Computed values

When HgAs₂ (C2/m, no. 12) is calculated with r2SCAN+rVV10 (remark: has imaginary modes), the most negative vibrational frequency of the lattice is -18 1/cm and the ω_max is 282 1/cm.
When the S 2p core level of zinc-blende BeS (F-43m) (reference: 2H-TaS2, in space group 194) is calculated with r2SCAN, the EB referred to the valence-band maximum (VBM) is 160.91 eV, the core-level shift is 0.10 eV, the core-level binding energy shift due to initial-state effects is -1.10 eV and the BE shift due to core-hole screening is 1.20 eV.
When SrSn(PO₄)₂ (C2/c, no. 15) (at a temperature of 300 K) is calculated with r2SCAN, the lattice thermal conductivity along the a axis within a single 100 nm grain is 1.6 W m⁻¹ K⁻¹, the intragranular κ_lat along the b axis (grain size 100 nm) is 3.0 W m⁻¹ K⁻¹ and the lattice thermal conductivity along the c axis within a single 100 nm grain is 1.9 W m⁻¹ K⁻¹.
When electrons as charge carriers in Ag₂GeSe₂S (Cmc2₁, no. 36) is calculated with HSE06+SOC, the absolute Seebeck coefficient S(T = 600 K) at doping level N = 1e+18 cm⁻³ is -349 μV K⁻¹, the absolute Seebeck coefficient S(T = 600 K) at doping level N = 1e+19 cm⁻³ is -167 μV K⁻¹ and the absolute Seebeck coefficient S(T = 600 K) at doping level N = 1e+20 cm⁻³ is -53 μV K⁻¹.
When BaCaSn₂O₆ (Pmn2₁, no. 31) is calculated with r2SCAN, the calculated Eg of the non-polar reference phase is 2.23 eV.
We ran HSE06+SOC on electrons as charge carriers in tetragonal rubidium hexabromotellurate and found that its peak relaxation-time-normalized power factor at room temperature is 11 ×10¹⁰ W/(m K² s), its peak relaxation-time-normalized power factor at 600 K is 26 ×10¹⁰ W/(m K² s) and its peak relaxation-time-normalized power factor at 900 K is 34 ×10¹⁰ W/(m K² s).
When AgIn₂AsTe₂ (I4̄m2, no. 119) is calculated with r2SCAN+SOC (remark: The undoped crystal's own electrons and holes change the coefficient by 10 μV/K or more up to 10¹⁹ per cm³ at 300 K, up to 10¹⁹ at 600 K and up to 10²⁰ at 900 K, and the second set's often at heavier doping and lower temperature too. Those values, of which some even have their sign reversed, hang on the gap, and on giving electrons and holes the same relaxation time. r2SCAN usually makes a gap too narrow. HSE06 gives these bands a gap of 0.34 eV), the 300 K thermoelectric power (TEP) without doping is -88 μV K⁻¹, the 600 K thermoelectric power (TEP) without doping is -75 μV K⁻¹ and the 900 K thermoelectric power (TEP) without doping is -68 μV K⁻¹.
When electrons as charge carriers in SbSe (Imm2, no. 44) is calculated with r2SCAN+SOC (remark: The undoped crystal's own electrons and holes change the coefficient by 10 μV/K or more up to 10¹⁹ per cm³ at 300 K, up to 10²⁰ at 600 K and up to 10²⁰ at 900 K, and the second set's often at heavier doping and lower temperature too. Those values, of which some even have their sign reversed, hang on the overlap, and on giving electrons and holes the same relaxation time. r2SCAN can close a real gap. HSE06 gives these bands a gap of 0.02 eV), the maximum PF/τ at room temperature with a Seebeck coefficient of at least 100 μV/K in magnitude is 15 ×10¹⁰ W/(m K² s).
When SrGaSbO (P6₃mc, no. 186) is calculated with HSE06+SOC, the S (undoped, τ ∝ 1/DOS, 900 K) is 580 μV K⁻¹.
We ran r2SCAN on PrNbO4 (C2/c) and found that its mean onsite force constant of the praseodymium atoms is 212 N/m, its mean onsite force constant of the niobium atoms is 626 N/m and its mean onsite force constant of the oxygen atoms is 211 N/m.
When BaMnP₂O₇ (P1̄, no. 2) is calculated with r2SCAN+U and HSE06, the vibrational frequency with the highest IR intensity is 1058 1/cm, the IIR of the strongest band is 1125 km/mol, the infrared intensity sum is 7012 km/mol and the highest LO frequency of the IR-active modes is 1257 1/cm.
We ran r2SCAN on Ag₂PbO₂ (silver plumbite) (C2/c, no. 15) and found that its enthalpy of formation is -0.63 eV/atom.
We ran r2SCAN+U on Ba₂La₂NiTe₂O₁₂ (R3̄, no. 148) (at a temperature of 300 K) and found that its size of cubic forces relative to harmonic forces in per cent for classical thermal motion is 15, its four-phonon share of heat-carrying phonon scattering in per cent is 7 and its 100 × κC/(κP + κC) is 11.
When p-type conduction in Ba₂OTe (P4/nmm, no. 129) is calculated with r2SCAN+SOC, the peak relaxation-time-normalized power factor at room temperature is 12 ×10¹⁰ W/(m K² s), the peak relaxation-time-normalized power factor at 600 K is 33 ×10¹⁰ W/(m K² s) and the peak relaxation-time-normalized power factor at 900 K is 50 ×10¹⁰ W/(m K² s).
We ran HSE06+SOC on electrons in NbO(AsO4) (P4/n) and found that its absolute Seebeck coefficient S(T = 600 K) at doping level N = 1e+18 cm⁻³ is -609 μV K⁻¹, its absolute Seebeck coefficient S(T = 600 K) at doping level N = 1e+19 cm⁻³ is -412 μV K⁻¹, its absolute Seebeck coefficient S(T = 600 K) at doping level N = 1e+20 cm⁻³ is -221 μV K⁻¹ and its absolute Seebeck coefficient S(T = 600 K) at doping level N = 1e+21 cm⁻³ is -64 μV K⁻¹.
When CoAuS₂ (R3̄m, no. 166) (at a temperature of 600 K) is calculated with r2SCAN, the size of cubic forces relative to harmonic forces in per cent for classical thermal motion is 19, the four-phonon share of heat-carrying phonon scattering in per cent is 24 and the 100 × κC/(κP + κC) is 1.